First-principles data

We ran HSE06 on Zr3O (space group R-3c) (r2SCAN structure) and found that its ballistic conductance per area (across the (0001) plane) is 0.282 ×10¹⁵ S/m², its ballistic conductance per area (across the (10-10) plane) is 0.149 ×10¹⁵ S/m², its ballistic conductance per area (across the (11-20) plane) is 0.146 ×10¹⁵ S/m² and its ballistic conductance per area (across the (10-11) plane) is 0.168 ×10¹⁵ S/m².
When the etch step (*Ge)(*Si)SiCl2 → the surface without it + SiCl2(g) (SiCl2 leaving; once the site has reacted with 1 Cl2) on Si0.5Ge0.5(100)-(2×1), with one Cl on each dimer atom (1.22 nm² cell) is calculated with HSE06-D3(BJ)//r²SCAN+rVV10 (remark: r2SCAN+rVV10 missed its lab check on desorption; includes the strain of a crowded layer; one random arrangement of the alloy), the reaction energy (to the separated products) is 2.13 eV and the desorption energy of the gaseous product is 0.40 eV.
We ran rev-vdW-DF2//r²SCAN+rVV10 on the reaction N-TaCl4* + NH3 → N-TaCl3(NH2)* + HCl (co-reactant's ligand exchange; following N-H* + TaCl5 → N-TaCl4* + HCl; the grafted Ta is bonded to one N of the surface; one surface proton has also moved) on (0001) surface of β-Si3N4 covered by 6.0 NH2 and 6.0 NH per nm² (surface supercell of 1.50 nm²) (remark: not checked against measurements; other bonds change too) and found that its reaction energy (from the separated reactants to the separated products) is 0.90 eV, its reaction energy (from the separated reactants to the adsorbed products, before desorption) is 0.07 eV and its desorption energy of the gaseous product is 0.83 eV.
We ran r2SCAN on a Ga atom (bonded to 5 O; 3.51 Å from the defect) at interstitial H (charge -1; as H on metal; nearest metals Ga at 1.6 Å, Ga at 2.1 Å, Ga at 2.8 Å, Ga at 2.8 Å and Ga at 3.5 Å) in amorphous Ga2O3 (remark: not checked against measurements; a learned potential made the glass; usually not the lowest form at this charge; without the cell's charged background, about 0.2 eV higher per unit of positive charge; with the core hole its sign may differ) and found that its initial-state Ga 1s binding-energy shift (relative to its element's mean in the defect-free film) is -0.29 eV and its initial-state Ga 1s binding-energy shift (relative to the same atom without the defect) is -0.10 eV.